DFT results

Crystal & Space group & System & Functional & Remark & Result \\
\hline
orthorhombic La2Pd2Cu & Immm & - & HSE06 & - & N(E) within ~0.4 eV of EF 0.582 states/eV per atom \\
Au2Sn2Sb & Cmc21 & - & PBEsol & - & ΔHf -0.07 eV/atom \\
trigonal Hf6PtSe2 & P31m & I-on-Se substitution (I_{Se}), 1 in 12 & r²SCAN & - & a 7.485 Å; c 3.639 Å; ⟨d⟩ from the doped site to its 9 NNs 2.976 Å; ΔV/V (per-atom volumes) 0.802 % \\
rhombohedral Fe4CoGa2 & R-3m & (0001) face, 5.8 Å film & r²SCAN & - & work function Φ 3.92 eV \\
tetragonal Ac4Cd4AsP3O4 & I4mm & - & HSE06 & doubtful: it includes the strain energy of another functional's geometry & ΔE_mix vs. P4/nmm AcCdPO and P4/nmm AcCdAsO 0.904 meV per atom \\
rhombohedral SrCaNF & R3m & - & r²SCAN & - & a 3.644 Å; c 17.79 Å \\
orthorhombic Pd3Bi & Pmma & neutral vacant Pd site (Va_{Pd}) (site 2 of 4), 32-atom cell, Bi-rich & MACE-MPA-0 (machine-learned potential) & - & formation energy 0.20 eV \\
trigonal In5AlP4Sb2 & P3m1 & - & PBEsol & - & calculated ε(lowest unoccupied) − ε(highest occupied) 0.000 eV \\
monoclinic Mn3Co2 & C2/m & (110) face, 8.8 Å film & PBEsol & doubtful & mean NN distance 2.305 Å; distance between the top and bottom atomic planes of the slab 7.719 Å; minimum nearest-neighbour distance 2.229 Å \\
triclinic In7P6As & P1 & Sn-on-P substitution (Sn_{P}) (site 1 of 3), 1 in 18 & r²SCAN & - & calculated largest Eg near the Fermi energy 0.589 eV; calculated ε(lowest unoccupied) − ε(highest occupied) 0.000 eV \\
monoclinic Sc2Co7NiAl2 & Pm & far pair & r²SCAN & - & minimum Ni–Ni separation 4.751 Å \\
tetragonal SrCaAg & I4mm & - & PBEsol & - & mean atomic volume 32.4 Å3/atom \\